Simulation summary

HSE06 predicts that Pt2CdGa2 in P-3m1 has a heat of formation of -0.61 eV/atom.